Simulation summary

PET-OMat-S (machine-learned potential) predicts that Al3In2As3P2 (Imm2) has an elastic Debye temperature of 336.5 K.

DFT (PBEsol) gives PdWTiHf (P4mm) an elastic Debye temperature of 295.3 K.

DFT (PBEsol) predicts that Sr2Li2PAs (P-6m2) has an elastic Debye temperature of 370.3 K.

DFT (PBEsol) predicts that AlK2H5 (P4/mmm) has an elastic Debye temperature of 432.6 K.

DFT (PBEsol) gives ZnLiCsTe2 (I-4m2) an elastic Debye temperature of 181.3 K.

DFT (PBEsol) gives GaTi2S (R3m) an elastic Debye temperature of 461.0 K.

DFT (PBEsol) predicts that Na2SnBr4 (Cmmm) has an elastic Debye temperature of 150.1 K.

DFT (PBEsol) gives PdRh2Nb (P4/mmm) an elastic Debye temperature of 460.7 K.

DFT (PBEsol) gives AuGeP (P3m1) an elastic Debye temperature of 259.5 K.

DFT (PBEsol) predicts that BiCdSr2Sb (Cmc2_1) has an elastic Debye temperature of 177.7 K.

DFT (PBEsol) predicts that V4CN3 (P2/m) has an elastic Debye temperature of 901.1 K.

GFN1-xTB (tight binding) gives Al3P2As (Pmn2_1) an elastic Debye temperature of 420.2 K.